DFT results

Task: estimate the HSE06 result for rhombohedral Sc7NiBr12 [#148] (remark: doubtful).
Answer: calculated largest E_g near the Fermi energy 1.106 eV

Q: What does SevenNet-0+D3(BJ) (machine-learned potential) give for monoclinic Hf2SnSSe5 [#8]?
A: The G_VRH is 16.03 GPa, the VRH Young's modulus is 40.71 GPa and the ν (Hill average) is 0.270.